{"compound": "AB-type thermal ALD process for Mo₃Si on Si-terminated Mo₃Si(110) (A = Mo(N(CH₃)₂)4, B = SiH₃N(CH₃)₂)", "system": "doses: 10 Pa for 2 s then 100 Pa for 10 s, with 5 s purges", "method": "a mean-field microkinetic model on rev-vdW-DF2 (worse than guessing on published processes)", "remark": "this model missed its lab check; growth from the precursor alone may be false; the model has no sink for the precursor's carbon, so any that stays limits growth; saturation is unsure, as dense layers rebuild the surface; no growth of Mo3Si, with solid C favoured; that may be false, as this functional puts deposition too far uphill; the precursor alone deposits more if its residues can form a compound; not yet steady", "net Mo growth per cycle (400 °C) [atoms/nm²]": 0.059, "net Si growth per cycle (400 °C) [atoms/nm²]": 0.12}
{"compound": "amorphous In-Ga oxide (In:Ga = 1:2)", "system": "Ga atom (with a share of the trapped electrons; neighbours O at 1.83, 1.90 and 1.96 Å; nearest metal Ga at 2.41 Å; 2.01 Å from the defect) at an O vacancy (charge 0; the missing O was bonded to 3 Ga; nearest metals Ga at 1.6 Å, Ga at 2.0 Å, Ga at 2.1 Å, In at 3.3 Å and Ga at 3.4 Å)", "method": "r2SCAN", "remark": "not checked against measurements; a learned potential made the glass; includes a lasting rearrangement of the glass; with the core hole its sign may differ", "initial-state Ga 1s binding-energy shift (relative to its element's mean in the defect-free film) [eV]": -0.29, "initial-state Ga 1s binding-energy shift (relative to the same atom without the defect) [eV]": -0.01}
{"compound": "reaction Ni(dmap)2* + H* → Ni(dmap)* + Hdmap* on Ni/Si-terminated NiSi(111) precovered with 2.6 H per nm²", "system": "1.54 nm² cell, Hdmap: 1-dimethylamino-2-propanol, dmap: 1-dimethylamino-2-propoxide", "method": "r²SCAN+rVV10//rev-vdW-DF2", "remark": "the same calculation in rev-vdW-DF2 missed its lab check on clean surfaces' barriers; the barrier may be far too high, as the path may not begin at the reactant's lowest pose; the clean surface's value is doubtful; the barrier may be too low, as DFT didn't follow the whole path; the clean surface was searched harder than the layer; the clean surface's cell may differ in width", "energy of the transition state less that on the clean surface, both relative to the gas [eV]": 0.31}
{"compound": "alpha-quartz silicon dioxide", "space_group": "P3₂21, No. 154", "system": "defect pair of substitutional S on the O site and interstitial Li, net magnetization 1 μB (q = 0), 0 μB (q = -1)", "method": "HISS", "remark": "one charge is never the lowest (negative U); such values missed their lab check", "relaxation energy (charge 0, from the geometry of charge -1) [eV]": 2.47, "Huang Rhys factor (charge 0, from the geometry of charge -1)": 94, "effective phonon energy (charge 0, along the 0/-1 configuration coordinate) [meV]": 23, "relaxation energy (charge -1, from the geometry of charge 0) [eV]": 1.96, "Huang Rhys factor (charge -1, from the geometry of charge 0)": 67, "effective phonon energy (charge -1, along the 0/-1 configuration coordinate) [meV]": 25}